First-principles data

compound  symmetry  system  method  remark  result
ordered Hg₀.₄Zn₀.₆S  P1  Hg_{S}⁰ defect (site 2 of 5), 30 atoms per supercell  HSE03  -  calculated widest gap near the Fermi level 1.209 eV
In₃Al₂As₂Sb₃  Imm2  In_{Al}⁰ defect (next to 2 As and 2 Sb), 30-atom supercell, referenced to the pure elements  optB88-vdW  doubtful: it includes the strain energy of another functional's geometry  formation energy 0.48 eV
AlGa3N4  P-43m  -  GFN1-xTB (tight binding)  -  bulk modulus 98 GPa
CoIr2  P-3m1  (0001) surface, 19.1 Å film  PW91  doubtful: it includes the strain energy of another functional's geometry  surface energy 2.01 J/m2